Simulation summary

According to SevenNet-l3i5 (machine-learned potential), Ag3GeF7 [R3m] (uniaxially strained by +3% along [11-20]) has a volume of 14 Å³/atom.
According to SevenNet-l3i5 (machine-learned potential), Ba2Mg6PbSi2 [Cm] has a volume of 28 Å³/atom.